Nd<sub>2</sub>Co<sub>7</sub>B<sub>3</sub> in P6/mmm
functional: DFT-r2SCAN
energy of formation: -0.22 eV/atom

Cs2Ba2PuO6 in C2/m
functional: r²SCAN+U
volume: 23.4 Å³/atom

BaGa<sub>2</sub>HfCl<sub>8</sub> in P2/m
functional: r²SCAN+rVV10
mean Bader charge (Ba): 1.64 e
mean Bader charge (Ga): 0.76 e
mean Bader charge (Hf): 2.48 e
mean Bader charge (Cl): -0.71 e

K4Au7Ge2 in R-3m
functional: DFT-r2SCAN
electrons per atom (filled shells, Ge 4p): 3.2
band centre from the Fermi level (filled shells, Ge 4p): -3.27 eV

NaBa3MoO6 in C2/c
functional: r²SCAN+U
field gradient Vzz (Na): -1.77 ×10²¹ V/m²
field gradient's asymmetry (Na): 0.27
quadrupole coupling size (Na): 4.44 MHz
highest NQR line (Na): 2.25 MHz
field gradient Vzz (Mo): 6.00 ×10²¹ V/m²
field gradient's asymmetry (Mo): 0.15

cubic Mn<sub>2</sub>NiGa
functional: DFT-r2SCAN
magnetisation: 0.095 T
spin polarisation at Fermi level: -2 %

YWC<sub>2</sub> in Pnma
functional: DFT-r2SCAN
bulk modulus: 215 GPa

Ti<sub>2</sub>AgIn<sub>3</sub> in P4/mmm
functional: DFT-r2SCAN
energy of formation: -0.17 eV/atom

C<sub>10</sub>H<sub>8</sub>N<sub>14</sub>Zn in P-1
functional: r²SCAN+rVV10
volume: 10.8 Å³/atom

RbNa<sub>5</sub>P<sub>2</sub> in Immm
functional: r²SCAN+rVV10
electrons per atom (filled shells, Rb 4p): 6.0
band centre from the valence band top (filled shells, Rb 4p): -12.01 eV
electrons per atom (filled shells, P 3p): 4.7
band centre from the valence band top (filled shells, P 3p): -0.75 eV

ScMgPdZn in F-43m
functional: DFT-r2SCAN
shear modulus: 39.4 GPa
Young's modulus: 103 GPa
Poisson ratio: 0.31
density: 5.82 g/cm³
hydrostatic bulk modulus: 91.9 GPa
universal anisotropy index: 1.1

Cs2MgZnSb2 in Ibam
functional: r²SCAN+rVV10
energy above hull: 28 meV/atom
cohesive energy: 2.38 eV/atom
density: 4.88 g/cm³
formation energy with spin-orbit coupling: -0.603 eV/atom